{"compound": "TaS5", "space_group": "P2_1/m", "system": "isolated sheet, layer count 2", "method": "mBEEF", "N(E) within ~0.2 eV of E_F [states/eV per atom]": 0.255}
{"compound": "CaNi2P4 (010)", "space_group": "Fddd", "system": "9.2 Å thin film", "method": "r²SCAN", "N(E) within ~0.2 eV of E_F [states/eV per atom]": 0.436}
{"compound": "Mg2La8In (001)", "space_group": "C2/m", "system": "7.6 Å thin film", "method": "r²SCAN", "N(E) within ~0.2 eV of E_F [states/eV per atom]": 1.203}
{"compound": "Ru2NiCu", "space_group": "P4/mmm", "system": "(110) surface, 9.0 Å film", "method": "GGA-PBEsol", "N(E) within ~0.2 eV of E_F [states/eV per atom]": 1.408}
{"compound": "Pt2Te (0001)", "space_group": "P6_3/mmc", "system": "13.0 Å thin film", "method": "mBEEF", "N(E) within ~0.2 eV of E_F [states/eV per atom]": 0.358}
{"compound": "Sc3IrGa2Al3", "space_group": "P-62m", "system": "(10-10) surface, 23.0 Å film", "method": "HSE", "N(E) within ~0.2 eV of E_F [states/eV per atom]": 0.312}
{"compound": "Ta4Ga2C", "system": "slab model of the (100) surface, ~7 Å thick, indexed on the ordered crystal's axes, outermost Ta replaced by Ti", "method": "r²SCAN", "N(E) within ~0.2 eV of E_F [states/eV per atom]": 0.638}
{"compound": "W2Cr", "space_group": "I4/mmm", "method": "LDA", "N(E) within ~0.2 eV of E_F [states/eV per atom]": 0.593, "mean Fermi speed [10⁵ m/s]": 5.733}
{"compound": "CaLa2Pt2", "space_group": "P4/mbm", "system": "(100) surface, 11.9 Å film", "method": "HSE", "N(E) within ~0.2 eV of E_F [states/eV per atom]": 0.729}
{"compound": "LaSc2Al3", "space_group": "P4/mmm", "method": "r²SCAN", "N(E) within ~0.2 eV of E_F [states/eV per atom]": 0.487}
{"compound": "Cu3Zn", "space_group": "Pm-3m", "method": "r²SCAN", "N(E) within ~0.2 eV of E_F [states/eV per atom]": 0.275, "mean Fermi speed [10⁵ m/s]": 11.23}
{"compound": "Sc5Ag4Zn", "space_group": "P4/mmm", "system": "(110) surface, 7.2 Å film", "method": "r2SCAN+D3(BJ)", "N(E) within ~0.2 eV of E_F [states/eV per atom]": 1.035}
{"compound": "W2Mo", "space_group": "I4/mmm", "method": "r2SCAN+SOC", "N(E) within ~0.2 eV of E_F [states/eV per atom]": 0.435, "mean Fermi speed [10⁵ m/s]": 7.279}
{"compound": "Ca2RhGeSn (010)", "space_group": "C2/m", "system": "6.6 Å thin film", "method": "HSE", "N(E) within ~0.2 eV of E_F [states/eV per atom]": 0.467}
{"compound": "Hf4GeC2P", "space_group": "P-6m2", "system": "(11-20) surface, 5.0 Å film", "method": "r²SCAN", "N(E) within ~0.2 eV of E_F [states/eV per atom]": 0.525}
{"compound": "La3Rh4Ga2", "space_group": "C2/m", "system": "(010) surface, 8.4 Å film", "method": "GGA-PBEsol", "N(E) within ~0.2 eV of E_F [states/eV per atom]": 0.720}
{"compound": "Pd6AuZn2 (010)", "space_group": "Fmmm", "system": "10.9 Å thin film", "method": "r²SCAN", "N(E) within ~0.2 eV of E_F [states/eV per atom]": 0.543}
{"compound": "bcc tantalum metal (001)", "system": "4.9 Å thin film", "method": "SCAN+rVV10", "N(E) within ~0.2 eV of E_F [states/eV per atom]": 0.758}
{"compound": "IrCoPtAl", "space_group": "P4mm", "method": "HISS", "N(E) within ~0.2 eV of E_F [states/eV per atom]": 0.249, "electron spin polarization in an energy window around E_F [%]": -9.23, "maximum local spin moment [μB]": 2.455}
{"compound": "monoclinic vanadium(IV) telluride", "space_group": "C2/m", "system": "isolated sheet, 1 ML", "method": "LDA", "N(E) within ~0.2 eV of E_F [states/eV per atom]": 0.776, "electron spin polarization in an energy window around E_F [%]": 41.78, "maximum local spin moment [μB]": 1.147}
{"compound": "Au2Ag6Sb (010)", "space_group": "Immm", "system": "4.3 Å thin film", "method": "GGA-PBEsol", "N(E) within ~0.2 eV of E_F [states/eV per atom]": 0.338}
{"compound": "InGa2Sn (101)", "space_group": "P4/nmm", "system": "12.3 Å thin film", "method": "GGA-PBEsol", "remark": "doubtful", "N(E) within ~0.2 eV of E_F [states/eV per atom]": 0.471}
{"compound": "Ru2CoNiAl4 (100)", "space_group": "I4/mmm", "system": "4.2 Å thin film", "method": "HSE", "N(E) within ~0.2 eV of E_F [states/eV per atom]": 0.544}
{"compound": "ScAuAgGa (110)", "space_group": "F-43m", "system": "6.9 Å thin film", "method": "vdW-DF", "remark": "doubtful: the cells may differ in a second way, such as a distortion that only some of them made, so their differences needn't come from the stated change", "N(E) within ~0.2 eV of E_F [states/eV per atom]": 0.677}